First-principles data

optB88-vdW//rev-vdW-DF2 run on Rh(100) surface reaction step Al(CH3)2(s) + RhCl(CO)2(s) → Al(CH3)2Cl(s) + Rh(CO)2(s), with (s) denoting an adsorbed surface species (remark: the same calculation in rev-vdW-DF2 missed its lab check) finished: ETS − EIS, with the reactants adsorbed separately as the initial state = 0.33 eV
HSE06-D3//r²SCAN+rVV10 run on ZrCp(NMe2)3 adsorbed on fluorinated monoclinic ZrO2(-111), with 18.0 F per nm², coverage 0.75 per nm², intact (remark: not checked against measurements; the surface is metastable, as it has a lower form; a bond of the surface opens) finished: ΔE_ads (negative means binding) = -1.40 eV
PBEsol on HSE06 geometries run on corundum (aluminum oxide), gallium-gallium pair (Ga(Al)–Ga(Al)), charge -1, spin 1/2, about C1 symmetry, nucleus: O with 3 Al at 1.81 to 1.92 Å and 1 Ga at 1.98 Å, 1.98 Å from the atom with the most spin (remark: this charge is never the stable one) finished: isotropic part of the ¹⁷O hyperfine tensor = -144 MHz, ¹⁷O anisotropic HFCC A_aniso (A∥ = A_iso + 2A_aniso) = -13.4 MHz, ¹⁷O quadrupole coupling constant = 1.85 MHz, net spin within the atom's Voronoi cell = 0.094 electrons
BEEF-vdW on rev-vdW-DF2 geometries run on pristine (111) facet of Al, ordered monolayer of the carboxylic acid C8H8O2 (R-COOH → RCOO* + ½ H2, R = benzyl), 4.84 molecules per nm², 2 per cell (remark: this kind of calculation missed its lab check; such changes were mostly too negative; a thicker slab binds a little more weakly) finished: work function shift ΔΦ on coating = -1.38 eV
harmonic transition-state theory on r²SCAN+rVV10//rev-vdW-DF2 run on reaction Sc(acac)3* → Sc(CH3C(O)CHC(CH2)O)(acac)2* + H* on Al/Sc-terminated Al3Sc(111) precovered with 15.3 Al per nm², 2.03 nm² cell, acac: acetylacetonate (remark: the same calculation in rev-vdW-DF2 missed its lab check on clean surfaces' barriers; the surface itself rearranges; the layer rearranges into a higher form than its reference, and a lower one may exist; may be too fast, as any rise to the separated fragments isn't counted) finished: log10 of the fraction of gas-phase collisions with the surface that lead to reaction at 300 °C = 0.0
ωB97M-V//ωB97X-D3(BJ) run on gaseous BPhCl2, name: dichloro(phenyl)borane finished: contribution of carbon 2p atomic orbitals to the molecular orbital holding the excess electron in the relaxed anion = 56 %, contribution of boron 2p atomic orbitals to the molecular orbital holding the excess electron in the relaxed anion = 26 %, contribution of chlorine 3p atomic orbitals to the molecular orbital holding the excess electron in the relaxed anion = 9 %, proportion of the added electron's orbital lying outside the occupied shells of the free atoms at the optimized anion geometry = 10 %, RMS orbital radius of the additional electron in the relaxed negative ion = 2.4 Å
r²SCAN+rVV10 run on bare Cu(100) following fluorine adsorption, 23.7 × 10¹⁴ cm⁻² F added, reaction F(g) → F(surface), 1.01 nm² cell (remark: this method missed its lab check; a rebuilt layer, which a real surface needn't reach) finished: mean reaction energy between zero coverage and this coverage = -3.77 eV
r2SCAN run on H interstitial near where pseudomorphic Al0.5Ga0.5N meets the (0001) face of GaN, 6.3 Å into the Al0.5Ga0.5N from interface 1, the Ga face, (0001), of GaN against Al0.5Ga0.5N, bonded to 1 Ga + 1 N at charge +1, bonded to 1 Al + 2 Ga at charge -1 (remark: one site in one model; a metastable level in HSE06; the H stays a proton, with its electrons on the stack's own atoms; its depth differs with its charge; the same calculation in HSE06 missed its lab check) finished: Fermi level position above the GaN VBM where the stable charge state changes between 0 and -1 = 1.46 eV
harmonic transition-state theory on rev-vdW-DF2 run on splitting of surface-bound SiH2Cl2 into surface-bound SiHCl2 and H on the Co/Si-terminated (100) face of CoSi already carrying 3.4 CH2CHCH2 adsorbates per square nanometer, 1.17 nm² cell (remark: this method missed its lab check on clean surfaces' barriers; the layer rearranges into a higher form than its reference, and a lower one may exist; an adsorbed state may be short-lived; it may split as it lands) finished: lg(k_fwd/s⁻¹) at 200 °C = 11.5, lg(k_fwd/s⁻¹) at 300 °C = 11.8, lg(k_fwd/s⁻¹) at 400 °C = 12.1
r²SCAN+rVV10 on rev-vdW-DF2 geometries run on pristine (111) facet of Ir, ordered monolayer of the thiol C7H8S (R-SH → RS* + ½ H2, R = benzyl), 3.93 molecules per nm², 2 per cell (remark: this kind of calculation missed its lab check; such changes were mostly too negative) finished: work function shift ΔΦ on coating = -1.88 eV
r²SCAN+rVV10 run on a shorted capacitor of polar (Pca21) Hf0.5Zr0.5O2 (001) between O-ended RuO2(100) electrodes, 8 cation planes thick, ordered alloy, rutile RuO2 strained to fit the film, abrupt single-domain model, polarization counted from cubic fluorite, with 1 O added for each outermost cation at its top interface, polarized toward the top interface, planes counted from the interface that the polarization points away from (remark: not checked against measurements) finished: N(EF) in cation plane 1 = 0.044 per eV per cation, N(EF) in cation plane 2 = 0.0033 per eV per cation, N(EF) in cation plane 3 = 0.00073 per eV per cation, N(EF) in cation plane 4 = 0.00034 per eV per cation, N(EF) in cation plane 5 = 0.0012 per eV per cation, N(EF) in cation plane 6 = 0.0017 per eV per cation
RPBE-D3//r²SCAN+rVV10 run on ClF3 on the (111) face of fluorinated bixbyite In2O3 with 3.4 bridging F/nm², coverage 0.56 per nm², reacted: split into FCl (on O) and 2 × F (on In), 2 Cl-F bonds opened (remark: not checked against measurements; other products may be lower) finished: adsorption energy of the reacted state relative to the gas-phase molecule (negative if exothermic) = -2.18 eV